First-principles data

| compound | case | theory | remark | C_Q(¹⁷O) [MHz] | electric field gradient asymmetry parameter |
|---|---|---|---|---|---|
| InGaZnO4 in the amorphous state | O atom (bonded to 2 In and 2 Zn; 3.42 Å from the defect) at interstitial H (charge -1; as H on metal; nearest metals Ga at 1.6 Å, Ga at 2.1 Å, Zn at 3.3 Å, In at 3.3 Å and Ga at 3.3 Å) | r²SCAN | such values missed their lab check; a learned potential made the glass; usually not the lowest form at this charge | -3.47 | 0.73 |